AgScP2Se6 in P-31c, Br_Se center by r2SCAN+rVV10 with HSE06 band edges => number of unpaired electrons per defect of charge +1 0.00, number of unpaired electrons per defect of charge 0 1, number of unpaired electrons per defect of charge -1 0.00
C in Fd-3m, interstitial Cl by r2SCAN with HSE06 band edges => number of unpaired electrons per defect of charge +1 0.00, number of unpaired electrons per defect of charge 0 1, number of unpaired electrons per defect of charge -1 0.00